Calculated properties

## Zr3HfN2 (space group P-3m1, #164)
r2SCAN+SOC results
density of states within about 0.4 eV of the Fermi energy: 0.668 states/eV per atom

## Sn4GeTe5 (space group R-3m, #166)
DFT-PBEsol results
polycrystalline shear modulus in the Voigt-Reuss-Hill approximation: 33.31 GPa
aggregate Young's modulus Y (VRH): 81.42 GPa
elastic modulus C11: 90.72 GPa
elastic modulus C12: 19.20 GPa
elastic modulus C13: 36.16 GPa
elastic modulus C33: 75.03 GPa

## Al2Ru3Ta(110) (space group P4/mmm, #123), 6.5 Å film
DFT-HSE06 results
remark: doubtful
density of states within about 0.2 eV of the Fermi energy: 0.579 states/eV per atom

## PdAuO2 (space group P63/mmc)
HISS results
density of states within about 0.4 eV of the Fermi energy: 0.434 states/eV per atom

## YScSb2 (space group R-3m)
M06-SX results
density of states within about 0.4 eV of the Fermi energy: 0.104 states/eV per atom

## Hf2CBi(11-20) (space group P63/mmc, #194), 8.5 Å film
DFT-PBEsol results
remark: doubtful
density of states within about 0.2 eV of the Fermi energy: 0.505 states/eV per atom

## InCu3 (space group I4/mmm, #139)
DFT-PBEsol results
calculated bandgap: 0.00 eV

## Hf3ZrS4Se4 (space group P2/m), neutral Zr interstitial, 24-atom cell, from the pure elements
rVV10 results
remark: doubtful
E_form: -1.45 eV

## Pt5W(100) (space group Cmmm, #65), 5.8 Å film
HISS results
density of states within about 0.2 eV of the Fermi energy: 0.535 states/eV per atom

## Ga3In2P3Sb2 (space group Cm, #8), neutral P on the Sb site (P_Sb) (next to 3 Ga and 1 In), 30-atom cell, from the pure elements
DFT-r2SCAN results
E_form: -0.50 eV

## LaPd2GaGe (space group P4/nmm), neutral Pd vacancy (5-fold site), 30-atom cell
DFT-PBEsol results
density of states within about 0.4 eV of the Fermi energy: 0.694 states/eV per atom

## WCo2Ni (space group I-4m2)
optPBE-vdW results
calculated bandgap: 0.00 eV

## ZnAgRhY3Mg3 (space group P-6, #174)
DFT-PBEsol results
atomic volume: 21.7 Å³/atom

## AlAg2NaF6 (space group R-3, #148), neutral H at an interstitial site (H_i), 30-atom cell, from the pure elements
SevenNet-0 (machine-learned potential) results
E_form: 1.24 eV

## Pt2Sn3S8Se2 (space group P3m1, #156), neutral S vacancy (V_S) (site 4 of 8), 60-atom cell, from the pure elements
HSE06+D3(BJ) results
remark: doubtful: it includes the strain energy of another functional's geometry
E_form: 2.92 eV

## SrCaSn (space group P31m), neutral Sr interstitial, 27-atom cell
DFT-PBEsol results
calculated ε(lowest unoccupied) − ε(highest occupied): 0.000 eV

## Sn3SiO8 (space group P3, #143)
DFT-HSE06 results
mass per unit volume: 3.232 g/cm3
average nearest-neighbor distance: 1.791 Å
unit-cell edge length a: 5.553 Å
cell parameter along the c axis: 9.854 Å
Si–neighbour distance averaged over the 4 closest atoms: 1.618 Å
Sn–neighbour distance averaged over the 4 closest atoms: 1.922 Å

## Heusler InAg2Sc, Au dopant on an Ag site (Au_Ag), 1 in 16
mBEEF results
remark: doubtful: it includes the strain energy of another functional's geometry
ΔE_sub: -0.83 eV

## ZrTeSe4 (space group P2/m, #10), Hf dopant on a Zr site (Hf_Zr), 1 in 4
r2SCAN+D3(BJ) results
strong-absorption edge at α = 10 × 10⁴ cm⁻¹: 1.411 eV
reflectance at 589 nm: 45.53 %
index of refraction at 589 nm: 3.598
imaginary refractive index (193 nm): 1.701

## La4Pd3PtSi4 (space group C2)
DFT-PBEsol results
atomic volume: 21.7 Å³/atom

## ZnIrTaMg(110) (space group F-43m, #216), 13.3 Å film
DFT-r2SCAN results
vacuum work function: 4.39 eV

## CsUAuTe3 (space group Cmcm), (110) surface, 12.5 Å film
DFT-PBEsol results
maximum spin magnetic moment on a single atom: 2.072 μ_B

## Ru4TaTi3(110) (space group P4/mmm, #123), 6.5 Å film
DFT-HSE06 results
vacuum work function: 4.63 eV

## InAl4Sb5 (space group I-4)
DFT-HSE06 results
calculated minimum vertical band gap: 1.895 eV
reciprocal of the direction-averaged inverse hole effective mass: 0.180 m_e

## Bi2FeMgO6 (space group R3, #146), As dopant on a Bi site (As_Bi) (site 2 of 2), 1 in 8
DFT-HSE06 results
remark: doubtful: the run may have ended in a false, metastable or unconverged electronic or spin state
ΔE_sub: -1.97 eV

## Na3Ba2CaSb2Bi (space group Amm2)
DFT (LDA) results
calculated bandgap: 0.73 eV

## KEuPdO3 (space group C2/m), (100) surface, 12.6 Å film
HISS results
calculated bandgap: 3.07 eV

## bismuth tungstate (space group P42/mnm, #136)
DFT-r2SCAN results
unit-cell edge length a: 5.035 Å
cell parameter along the c axis: 10.35 Å

## TlAg2AsS4(010) (space group I222, #23), 10.1 Å film
WC results
calculated bandgap: 1.03 eV

## Al3InAs4 (space group P3m1, #156)
DFT-r2SCAN results
atomic volume: 24.2 Å³/atom

## Ti2ZrC3(110) (space group I4/mmm, #139), 8.9 Å film
HISS results
calculated bandgap: 0.00 eV

## magnesium orthosilicate (space group Cmc21, #36), Na dopant on a Si site (Na_Si), 1 in 6
DFT-PBEsol results
remark: doubtful: the cell isn't fully relaxed
ΔE_sub: 9.55 eV